DFT results

Task: estimate the optB86b-vdW result for CaSb4Te7 (space group P-3m1).
Answer: ρ_calc 6.02 g/cm3 and signed distance to the hull of all other phases (positive above) 20 meV per atom

Task: estimate the r2SCAN+rVV10 result for Ba8Bi5S (space group I-4).
Answer: ρ_calc 6.33 g/cm3, signed distance to the hull of all other phases (positive above) 29 meV per atom, atomisation energy per atom 3.74 eV/atom and N(E_F) 0.62 per eV per atom

Q: What does r²SCAN give for Ta3Nb2B6 (space group Cmmm)?
A: The ρ_calc is 11.19 g/cm3, the signed distance to the hull of all other phases (positive above) is 11 meV per atom, the atomisation energy per atom is 7.56 eV/atom and the N(E_F) is 0.24 per eV per atom.

Q: What does r²SCAN give for KNaMg2Si4O10F2 (space group C2)?
A: The ρ_calc is 2.90 g/cm3, the signed distance to the hull of all other phases (positive above) is -30 meV per atom and the atomisation energy per atom is 5.79 eV/atom.

Task: estimate the HSE06+D3 result for BiB31N32 (space group Imm2).
Answer: ρ_calc 2.79 g/cm3 and signed distance to the hull of all other phases (positive above) 224 meV per atom

Q: What does r²SCAN give for ZrTiMo (space group Imma)?
A: The ρ_calc is 7.04 g/cm3, the signed distance to the hull of all other phases (positive above) is 23 meV per atom, the atomisation energy per atom is 5.39 eV/atom and the N(E_F) is 1.14 per eV per atom.

Task: estimate the r²SCAN result for In3O4 (space group Fd-3m).
Answer: ρ_calc 6.82 g/cm3, signed distance to the hull of all other phases (positive above) 116 meV per atom, atomisation energy per atom 4.28 eV/atom and N(E_F) 0.19 per eV per atom

Q: What does r²SCAN give for Mn6AlGe (space group P4/mmm)?
A: The ρ_calc is 6.39 g/cm3, the signed distance to the hull of all other phases (positive above) is 4 meV per atom, the atomisation energy per atom is 3.52 eV/atom and the N(E_F) is 0.49 per eV per atom.

Q: What does r²SCAN give for Hf4N (space group Pmna)?
A: The ρ_calc is 13.11 g/cm3, the signed distance to the hull of all other phases (positive above) is 4 meV per atom, the atomisation energy per atom is 6.89 eV/atom and the N(E_F) is 0.48 per eV per atom.

Task: estimate the r²SCAN result for LaAl2Si2 (space group P-3m1).
Answer: ρ_calc 3.80 g/cm3, signed distance to the hull of all other phases (positive above) -7 meV per atom, atomisation energy per atom 4.55 eV/atom and N(E_F) 0.36 per eV per atom

Task: estimate the r²SCAN result for layered lithium manganese(III) oxide.
Answer: ρ_calc 4.26 g/cm3, signed distance to the hull of all other phases (positive above) 16 meV per atom and atomisation energy per atom 4.81 eV/atom
Measurements on LiMnO2 (orthorhombic, Pmmn) find a density of 4.2 g/cm³.

Task: estimate the r²SCAN result for Sr4IrO6 (space group R-3c).
Answer: ρ_calc 6.51 g/cm3, signed distance to the hull of all other phases (positive above) -22 meV per atom and atomisation energy per atom 5.35 eV/atom

Q: What does r2SCANh give for Zn26GaS27 (space group F-43m)?
A: The ρ_calc is 4.10 g/cm3 and the signed distance to the hull of all other phases (positive above) is 33 meV per atom.

Q: What does r²SCAN give for CuHg2AlSe4 (space group I-4)?
A: The ρ_calc is 6.66 g/cm3, the signed distance to the hull of all other phases (positive above) is 1 meV per atom and the atomisation energy per atom is 2.82 eV/atom.

Task: estimate the PBEsol result for YHf3N4 (space group P63/mmc).
Answer: ρ_calc 11.77 g/cm3, signed distance to the hull of all other phases (positive above) 27 meV per atom and N(E_F) 0.27 per eV per atom

Q: What does r²SCAN give for YMnB (space group P4/nmm)?
A: The ρ_calc is 5.11 g/cm3, the signed distance to the hull of all other phases (positive above) is 50 meV per atom, the atomisation energy per atom is 4.83 eV/atom and the N(E_F) is 0.53 per eV per atom.

Task: estimate the r²SCAN result for In11Sn4 (space group P4_2/mnm).
Answer: ρ_calc 7.08 g/cm3, atomisation energy per atom 2.54 eV/atom and N(E_F) 0.52 per eV per atom

Task: estimate the r2SCAN+rVV10 result for monocalcium aluminate (space group P6_322).
Answer: ρ_calc 2.85 g/cm3, signed distance to the hull of all other phases (positive above) 163 meV per atom and atomisation energy per atom 6.23 eV/atom
In experiments on CaAl2O4 (P21/c), the density is 2.98 g/cm³ (printed as relative density).

Q: What does r2SCAN+rVV10 give for HfRh3B (space group Pm-3m)?
A: The ρ_calc is 12.13 g/cm3, the signed distance to the hull of all other phases (positive above) is 51 meV per atom, the atomisation energy per atom is 6.90 eV/atom and the N(E_F) is 0.02 per eV per atom.

Task: estimate the r²SCAN result for CsLuCdTe3 (space group Cmcm).
Answer: ρ_calc 5.92 g/cm3, signed distance to the hull of all other phases (positive above) -9 meV per atom and atomisation energy per atom 3.40 eV/atom
Experimentally, it has a density of 6.106 g/cm³ (orthorhombic, X-ray density).

Task: estimate the r²SCAN result for La3SnN2 (space group P6_3/mmc).
Answer: ρ_calc 6.74 g/cm3, signed distance to the hull of all other phases (positive above) 67 meV per atom, atomisation energy per atom 5.36 eV/atom and N(E_F) 0.25 per eV per atom

Task: estimate the r²SCAN result for Y24Al7RuO48 (space group P1).
Answer: ρ_calc 5.05 g/cm3 and atomisation energy per atom 6.98 eV/atom

Task: estimate the r²SCAN result for Ag6GeO4(SO4) (space group I4_1/amd).
Answer: ρ_calc 6.55 g/cm3, signed distance to the hull of all other phases (positive above) -15 meV per atom, atomisation energy per atom 3.78 eV/atom and N(E_F) 0.02 per eV per atom

Task: estimate the r²SCAN result for CaNbF6 (space group R-3m).
Answer: ρ_calc 2.72 g/cm3, signed distance to the hull of all other phases (positive above) 28 meV per atom and atomisation energy per atom 5.35 eV/atom